Simulation summary

r²SCAN+rVV10 gives the (001) surface of Cu2ZnSnTe2Se2 (C2) (ending in Cu over Se and, on the other side, ending in Te over Zn) a mean surface energy of 0.69 J/m² and a mean tensile surface stress averaged over directions of 0.8 N/m.

DFT-r2SCAN predicts that Ba$_{13}$Bi$_{11}$O$_{36}$(212) surface (P$\bar{1}$) (outermost layer Ba$_4$O$_3$ (out of Ba$_{12}$O$_{10}$), subsurface O and, on the other side, outermost layer Ba$_8$O$_7$ (out of Ba$_{12}$O$_{10}$), subsurface O) has a mean surface energy of 0.66 J/m² and a mean tensile surface stress averaged over directions of 0.0 N/m.

DFT-r2SCAN predicts that Sc$_5$Hf$_3$N$_8$(0001) surface (R$\bar{3}$m) (outermost layer half a layer of Sc, subsurface 4 N) has a mean surface energy of 3.01 J/m² and a mean tensile surface stress averaged over directions of -0.2 N/m.

DFT-r2SCAN predicts that α-Ti$_3$AlC$_2$(10$\bar{1}$0) surface (outermost layer TiAl, subsurface TiC and, on the other side, outermost layer TiC, subsurface TiC) has a mean surface energy of 3.19 J/m² and a mean tensile surface stress averaged over directions of 0.5 N/m.

DFT-r2SCAN gives Cu$_2$Al$_2$TeS$_3$(20$\bar{1}$) surface (C2) (outermost layer Cu, subsurface S and, on the other side, outermost layer S, subsurface Al) a mean surface energy of 0.48 J/m² and a mean tensile surface stress averaged over directions of -0.3 N/m.

DFT-r2SCAN gives Sc$_3$MgRh$_2$(101) surface (P4/mmm) (outermost layer ScMg, subsurface Sc and, on the other side, outermost layer Sc, subsurface Rh) a mean surface energy of 1.66 J/m² and a mean tensile surface stress averaged over directions of 0.7 N/m.

DFT-r2SCAN gives the (010) surface of CaCu5Al7 (Imm2) (ending in CaCuAl3 over Al and, on the other side, ending in Al over Al and 4 Cu) a mean surface energy of 1.30 J/m² and a mean tensile surface stress averaged over directions of 1.7 N/m.

DFT-r2SCAN gives TbMn$_6$Sn$_6$(0001) surface (P6/mmm) (outermost layer 2 Sn, subsurface Sn and, on the other side, outermost layer Sn, subsurface 3 Mn) a mean surface energy of 0.88 J/m² and a mean tensile surface stress averaged over directions of 1.5 N/m.

DFT-r2SCAN gives LuZn$_2$(101) surface (Imma) (outermost layer Lu, subsurface Lu and, on the other side, outermost layer 2 Zn, subsurface 2 Zn) a mean surface energy of 1.60 J/m² and a mean tensile surface stress averaged over directions of 0.2 N/m.

DFT-r2SCAN predicts that BaPdPtSn$_2$(101) surface (P4/nmm) (outermost layer 2 Ba, subsurface PdSn and, on the other side, outermost layer PdSn, subsurface PtSn) has a mean surface energy of 0.91 J/m² and a mean tensile surface stress averaged over directions of 0.7 N/m.

DFT-r2SCAN predicts that the (101) surface of Si2BP (I-42d) (ending in half a plane of Si over P) has a mean surface energy of 1.77 J/m², an empty surface states below conduction bottom of 0.11 eV and a mean tensile surface stress averaged over directions of 3.5 N/m.

DFT-r2SCAN gives MnFeCuGe$_2$(001) surface (Pmma) (outermost layer 2 Cu, subsurface Fe and, on the other side, outermost layer Fe, subsurface Ge) a mean surface energy of 1.36 J/m² and a mean tensile surface stress averaged over directions of -0.2 N/m.

DFT-r2SCAN gives the (101) surface of CaMg4Au (Pmma) (ending in Ca over Mg and, on the other side, ending in Mg over Ca) a mean surface energy of 0.78 J/m² and a mean tensile surface stress averaged over directions of 0.3 N/m.

r²SCAN+rVV10 predicts that InTe$_5$(10$\bar{1}$) surface (Cm) (outermost layer half a layer of Te, subsurface Te and 2 Te and, on the other side, outermost layer half a layer of Te, subsurface InTe) has a mean surface energy of 0.36 J/m² and a mean tensile surface stress averaged over directions of -0.2 N/m.

r²SCAN+U predicts that the (11-1) surface of SrMoSiO5 (C2/c) (ending in Sr over O and, on the other side, ending in O over Mo) has a mean surface energy of 1.23 J/m², an empty surface states below conduction bottom of 0.25 eV and a mean tensile surface stress averaged over directions of 0.2 N/m.

r²SCAN+rVV10 predicts that Bi$_4$InS$_7$(001) surface (Cm) (outermost layer S, subsurface Bi) has a mean surface energy of 0.30 J/m² and a mean tensile surface stress averaged over directions of 0.2 N/m.

DFT-r2SCAN predicts that Zr$_6$FeAl$_2$(0001) surface (P$\bar{6}$2m) (outermost layer Zr$_3$Fe, subsurface Zr$_3$Al$_2$ and, on the other side, outermost layer Zr$_3$Al$_2$, subsurface Zr$_3$Fe) has a mean surface energy of 1.79 J/m² and a mean tensile surface stress averaged over directions of 1.7 N/m.

DFT-r2SCAN predicts that the (100) surface of L12 FePt3 (Pm-3m) (ending in 2 Pt over FePt and, on the other side, ending in FePt over 2 Pt) has a mean surface energy of 2.24 J/m² and a mean tensile surface stress averaged over directions of 2.9 N/m.

DFT-r2SCAN predicts that the (100) surface of La2PdPtZn4 (Amm2) (ending in Zn over LaPd and, on the other side, ending in Zn over LaPt) has a mean surface energy of 1.12 J/m² and a mean tensile surface stress averaged over directions of 0.9 N/m.

DFT-r2SCAN gives D022 VPt$_3$(101) surface (I4/mmm) (outermost layer Pt, subsurface Pt and V and, on the other side, outermost layer Pt, subsurface V) a mean surface energy of 2.60 J/m² and a mean tensile surface stress averaged over directions of 2.5 N/m.

r²SCAN+rVV10 predicts that MgHg$_2$Te$_3$(110) surface (Cmc2$_1$) (outermost layer Hg$_2$Te$_2$, subsurface MgHgTe$_2$ and, on the other side, outermost layer MgHgTe$_2$, subsurface MgHgTe$_2$) has a mean surface energy of 0.27 J/m² and a mean tensile surface stress averaged over directions of 0.3 N/m.

DFT-r2SCAN gives Ti$_3$MoN$_4$(210) surface (Pm$\bar{3}$m) (outermost layer TiMoN$_2$, subsurface Ti$_2$N$_2$ and, on the other side, outermost layer Ti$_2$N$_2$, subsurface TiMoN$_2$) a mean surface energy of 1.98 J/m² and a mean tensile surface stress averaged over directions of 1.8 N/m.

DFT-r2SCAN predicts that the (10-10) surface of Ce3BeCrS7 (P63) (ending in half a plane of Cr over S, S and CeS and, on the other side, ending in half a plane of Cr over S, S and S) has a mean surface energy of 0.98 J/m² and a mean tensile surface stress averaged over directions of 0.3 N/m.

DFT-r2SCAN gives YRu$_2$Zn$_{20}$(110) surface (Fd$\bar{3}$m) (outermost layer 5 Zn, subsurface 2 Zn and, on the other side, outermost layer YRuZn$_5$, subsurface 5 Zn) a mean surface energy of 1.38 J/m² and a mean tensile surface stress averaged over directions of 0.9 N/m.